DFT results

Sr2Nb5O9 (space group P4/mmm, no. 123) / r2SCAN meta-GGA / incompressibility: 198 GPa
Ti5NbC6 (space group C2/m, no. 12) / r2SCAN meta-GGA / incompressibility: 272 GPa